Calculated properties

Within PBEsol, the (0 1 0) surface of Al₆P₄SbAs in Cm, monoclinic (11.9-Å-thick slab) is found to have a surface energy of 1.0 J/m2.
Within MACE-MPA-0 (machine-learned potential), the (10-10) surface of MnSe in P6₃/mmc, hexagonal (13.1-Å-thick slab) (remark: not the ground state) is found to have a surface energy of 0.4 J/m2.